DFT results

According to DFT (r2SCAN), an O atom (bonded to 1 In, 1 Ga and 1 Zn; 2.75 Å from the defect) at an O vacancy holding one H (charge -1; as H on metal; the missing O was bonded to 2 In and 1 Zn; nearest metals In at 2.1 Å, In at 2.1 Å, Zn at 2.2 Å, Zn at 2.7 Å and Zn at 3.6 Å) in amorphous InGaZnO4 of low density (4.75 g/cm³) (remark: not checked against measurements; a learned potential made the glass; metals trap two of the electrons, and in HSE06 such forms are almost never as stable as charge +1; without the cell's charged background, about 0.2 eV higher per unit of positive charge; with the core hole its sign may differ) has an initial-state contribution to the O 1s binding energy shift from the average over O atoms in the defect-free film of -0.20 eV and an initial-state oxygen 1s core-electron binding energy minus that of the same atom without the defect of 0.08 eV.